DFT results

- F on O's site in amorphous Ga-Zn oxide (Ga:Zn = 1:5), at an O site originally bonded to Zn at 1.89 Å, Zn at 1.94 Å, Zn at 1.96 Å, Zn at 2.19 Å, Fermi level at the conduction band minimum, against ½F2 and ½O2: HSE06 (relaxed in HSE06) (remark: a learned potential made the glass; not checked against measurements; one site in one model; the ion has left its site, so it's more like an interstitial near a neutral vacancy) energy required to form the defect in charge state -1 -0.44 eV
- cyclo[CH2CH2CHCHCH] surface species on ruthenium (0001): optB88-vdW//rev-vdW-DF2 (remark: the same calculation in rev-vdW-DF2 missed its lab check) energy of formation from CH4(g) and H2(g) 3.62 eV
- SiH3SiH2 on F-precovered Mo(110) (7.1 F/nm²), 1.12 nm² cell: RPBE//rev-vdW-DF2 (remark: the same calculation in rev-vdW-DF2 missed its lab check on clean surfaces; the layer rearranges into a higher form than its reference, and a lower one may exist; an adsorbate has partly split) energy of formation from SiH4(g) and H2(g) -1.79 eV, adsorption energy penalty vs. the clean surface (positive = weaker binding) -0.20 eV
- Ru(cyclo[C(CHCH3)CHCHCHCH])(EtCp) adsorbed on Ru/Si-terminated CsCl-type RuSi(110): rev-vdW-DF2 (remark: this method missed its lab check) formation energy referenced to solid Ru and gas-phase CH4 and H2 13.70 eV
- PH on the (211) surface of rhodium: RPBE//rev-vdW-DF2 (remark: the same calculation in rev-vdW-DF2 missed its lab check) energy of formation from PH3(g) and H2(g) -2.32 eV
- OC(O)CC(O)CO on the (111) surface of copper: rev-vdW-DF2 (remark: this method missed its lab check; some starts fell apart, so it may be short-lived) formation energy referenced to gas-phase H2O, CH4 and H2 9.04 eV
- CH3NHCH2 adsorbed on Ni(111): rev-vdW-DF2 (remark: this method missed its lab check) formation energy referenced to gas-phase CH4, NH3 and H2 1.25 eV
- an O vacancy near the interface of HfO2/SiO2 on Si(001), 4.5 Å into the amorphous HfO2 from interface 2, the first interface of SiO2 with HfO2, at a site bonded to 3 Hf, Fermi level at the VBM of Si, against O2 molecules: r²SCAN (remark: one site in one model; not checked against measurements) formation energy of the 0 charge state 6.37 eV
- SiCl2N(CH3)2 adsorbed on C49 TiSi2(021) with Si termination (a < c < b setting): rev-vdW-DF2 (remark: this method missed its lab check) formation energy referenced to gas-phase CH4, NH3, SiH4, HCl and H2 -1.35 eV
- CH3C(CH2)N adsorbed on the Si-terminated CoSi2(111) surface: optB88-vdW//rev-vdW-DF2 (remark: the same calculation in rev-vdW-DF2 missed its lab check) formation energy referenced to gas-phase CH4, NH3 and H2 2.10 eV
- self-trapped holes (peroxide, charge state +2) in amorphous In-Zn-O (In:Zn = 5:1), on atoms within a few Å of an O site at the top of the valence band, originally bonded to Zn at 1.97 Å, Zn at 1.98 Å, In at 2.18 Å, Zn at 2.19 Å, In at 2.61 Å, Fermi level at the conduction band minimum, against the perfect film: HSE06 (remark: a learned potential made the glass; not checked against measurements, and a related check on crystals missed; one site in one model) energy required to form the defect in charge state +2 1.84 eV
- fluorine substituting for oxygen in amorphous InGaZnO4, at an O site originally bonded to Zn at 1.91 Å, In at 2.16 Å, In at 2.16 Å, In at 2.29 Å, Fermi level at the conduction band minimum, against ½F2 and ½O2: DD-PBE0 (remark: a learned potential made the glass; not checked against measurements; one site in one model; includes a lasting rearrangement of the glass) energy required to form the defect in charge state -1 1.04 eV